According to DFT-HSE06, LiLa2TaO6 in P21/c has a theoretical band gap of 5.6 eV.
At the DFT-HSE06 level, KCd2InCl6 in Fm-3m shows a theoretical band gap of 3.2 eV.